Calculated properties

Within PBE0-D3(BJ)/SMD//B3LYP-D4, oxidation of Si(SiH3)(OH)2-H at its Si-H bond by H2O2 with added HF in aqueous solution (cluster model of Si) (3 further explicit waters, etchant at 1 mol/L, its parts already together, multistep oxidation) (remark: this method missed its lab check; the change with temperature is unreliable) is found to have a decadic logarithm of the Eyring–Polanyi rate per bond in s⁻¹ at 80 °C with the pre-formed etchant complex at 1 mol dm⁻³ of -1.8.

Within PBE0-D3(BJ)/SMD//B3LYP-D4, Ti-O bond breaking by H2PO4⁻(aq) in TiO2 modeled as a Ti(OH)3-OTi(OH)3 cluster (3 further explicit waters, etchant at 1 mol/L, a path on which the metal first binds the new group) (remark: this method missed its lab check; the change with temperature is unreliable; the metal has fewer neighbors than in many solids, so may react far more easily than its film; the metal may hold too few waters; ωB97M-V's barriers on metals are below measured ones; forms with a further bridge, which can be much lower, were left out) is found to have a log10(k_Eyring/s⁻¹) per bond at 80 °C with 1 mol/L etchant of 3.4 and a log10(k_Eyring/s⁻¹) per bond at 160 °C with 1 mol/L etchant of 5.2.

the aqueous cleavage of the Si-C bond of Si(OH)-CH2 at a corner of the cage Si4(CH2)6, whose other corners bear H (a cluster model of SiC) by acid hydrolysis with H3O⁺ (3 further explicit waters, etchant at 1 mol/L, dissociative path) was studied in PBE0-D3(BJ)/SMD//B3LYP-D4 (remark: this method missed its lab check; the change with temperature is unreliable; probably too high, as the hydronium must stay beside the bond), where its log10(k_Eyring/s⁻¹) per bond at 80 °C with 1 mol/L etchant equals -11.0 and its log10(k_Eyring/s⁻¹) per bond at 160 °C with 1 mol/L etchant equals -8.4.

Within LC-ωPBE-D3(BJ)/SMD//B3LYP-D4, water attack on SiH3-OH with Si–O bond rupture under aqueous conditions (3 further explicit waters, in pure water, associative path) (remark: this method missed its lab check; the change with temperature is unreliable) is found to have a lg(k/s⁻¹) per bond from Eyring theory in pure H2O at 80 °C of -1.8 and a lg(k/s⁻¹) per bond from Eyring theory in pure H2O at 160 °C of -0.5.